Simulation summary

Calculations on 2H-molybdenum(IV) telluride (P6₃/mmc) (under biaxial strain of -2% in the (0001) plane) with PBEsol on HSE06 bands + spin-orbit coupling (remark: doubtful) yield an electron mobility (directional average, 300 K) of 189.4 cm2/V·s, an electron mobility μn (avg. in strained plane, T = 300 K) of 183.0 cm2/V·s and an electron mobility perpendicular to the strained plane at room temperature of 202.2 cm2/V·s. With r2SCAN, we obtain for rhombohedral SrUO₄ (strontium monouranate) (R3̄m) a unit cell dimension a of 3.921 Å, a length of lattice vector c of 18.55 Å, a ρ_calc of 7.858 g/cm3 and an average nearest-neighbor distance of 2.178 Å. As measured, SrUO4 (R-3m) has a = 3.99, c = 18.37 Å.